{"formula": "monoclinic Nb₆Pt₃CuNi₂", "sg": "C2/m", "xc": "DFT (PBEsol)", "calculated electronic band gap [eV]": 0.00}